chalcopyrite silver indium selenide(102) (space group I$\bar{4}$2d) by r²SCAN => surface energy 0.38 J/m^2
α-dibismuth trimolybdenum dodecaoxide by HSE => formation enthalpy -1.72 eV/atom
calcium magnesium orthosilicate olivine by r²SCAN => formation enthalpy -3.22 eV/atom [lab value: formation enthalpy = -2251 kJ/mol (monticellite, 298 K)]
ZB indium phosphide, start: r²SCAN by GW (G₀W₀@r²SCAN) => calculated E$_g$ 1.45 eV [lab value: band gap = 1.35 eV (300 K)]
lanthanum indium telluride La$_2$InTe (space group Cmcm) by HSE => calculated E$_g$ 0.00 eV
magnesium scandium nitride MgSc$_5$N$_6$ (space group C2/m), (10$\bar{1}$) slab by r²SCAN => r²SCAN adsorption energy E$_{ads}$ of molecularly adsorbed H$_2$ -0.07 eV
InI (space group Cmcm) by G₀W₀@r²SCAN => calculated G₀W₀ quasiparticle band gap 2.11 eV
Dy$_2$Se$_3$ (dysprosium(III) selenide) (space group Pnma) by HSE06+D3 => formation enthalpy -2.23 eV/atom [lab value: Dy2Se3 (phase not stated): formation enthalpy = -964 kJ/mol (direct synthesis calorimetry)]
Gd-Cd compound GdCd$_5$ (space group Cmmm) by r²SCAN => mean energy for a set of vacant lattice sites 0.72 eV
scandium zirconium nitride Sc$_2$Zr$_3$N$_4$ (space group P$\bar{3}$m1), dilute Ta solute by r²SCAN => solution energy of Ta 0.37 eV, ΔH$_{sol}$(Ta) at saturation 0.37 eV, volume change per Ta solute atom -5.3 Å^3
F48 K8 Li8 Mn1 Pb7 (space group P312) by PBE0 (remark: the magnetic order is undecided) => magnetic moment per atom 0.04 Bohr magnetons per atom
Hf3CBi (space group Cmcm) by r²SCAN => B$_0$ 126 GPa
iridium antimonide IrSb$_2$ (space group Pa$\bar{3}$) by r²SCAN => formation enthalpy -0.28 eV/atom
Hf48 N15 P1 (space group R$\bar{3}$), no spin by r²SCAN => density 13.01 g/cm³, cohesive energy of the solid 6.94 eV/atom, density of states at the Fermi level 0.57 per eV per atom
La2NiIr2 (space group Cmce) by the RPA on formation and cohesion (on r²SCAN's orbitals) => ΔE$_f$^RPA -0.53 eV/atom
AcAu4Zn6 (space group P-6m2), (21-31) surface by r²SCAN => surface energy 1.04 J/m^2
ordered Ta$_{0.5}$Nb$_{0.5}$ (space group Cmmm) by r²SCAN => surface energy for the energetically favored orientation and termination 2.16 J/m^2, work function ϕ of the energetically favoured termination of the easiest-to-form crystal face 4.60 eV
TbAsO4 (space group I41/amd) by G₀W₀@r²SCAN (remark: 4f levels left out) => calculated G₀W₀ quasiparticle band gap 7.22 eV
Cd2 O14 P4 Si1 (space group C2/c), tellurium at the cadmium position by the study of a defect in HSE06 (with r²SCAN's lattice and size correction) => donor level below the CBM (HSE06) 3.02 eV, acceptor transition level of the defect above the valence band maximum (HSE06) 4.62 eV, HSE06 trap depth of the deepest defect level, relative to the nearest band edge 3.02 eV
Y-Co-Ga compound Y$_4$CoGa$_{12}$ (space group Im$\bar{3}$m), silicon in an interstitial position by r²SCAN => V(host + one Si atom) − V(host) 22.4 Å^3, change in total cell magnetisation on addition of one silicon atom 0.00 Bohr magnetons
zinc titanium tungsten oxide Zn$_{16}$TiW$_7$O$_{32}$ (space group C2), (110) slab by r²SCAN+U => surface energy 0.49 J/m^2
Ag1 Cu1 Ge1 Te4 Zn1 (space group I$\bar{4}$) by HSE => calculated smallest valence-to-conduction band separation at the same k-point 0.95 eV
y-yttrium disilicate(001) by r²SCAN+rVV10 => ionization energy 7.54 eV
In7VAs8S32 (space group I-4) by HSE => calculated E$_g$ 2.25 eV